{"formula": "orthorhombic AlMnSb₂O₈", "sg": "Cmmm", "xc": "PBEsol+DMFT", "maximum dynamically screened moment of a d shell in the paramagnetic state [Bohr magnetons]": 3.909, "largest equal-time local magnetic moment of any d shell [Bohr magnetons]": 3.984}
{"formula": "tetragonal Ti₅MnRh₄", "sg": "P4/mmm", "xc": "PET-OMat-S (machine-learned potential)", "bulk modulus B_0 [GPa]": 181}